DFT results

r²SCAN molecular dynamics run on hydrogen-terminated silicon (100)-(2×1) with singly capped dimer atoms and 1.7 × 10¹⁴ cm⁻² of iodine in place of hydrogen, recoil ejection of I from the surface, 4.348 eV primary knock-on atom I in the topmost position, 1 I–Si bond to the slab, directed along the normal toward vacuum, 1.18 nm² cell, 0 K, one simulation finished: restoring force on I at 20.59 fs = 1.83 eV/Å, restoring force on I at 42.59 fs = 1.95 eV/Å, restoring force on I at 71.19 fs = 1.78 eV/Å, restoring force on I at 104.19 fs = 1.33 eV/Å, restoring force on I at 150.39 fs = 0.43 eV/Å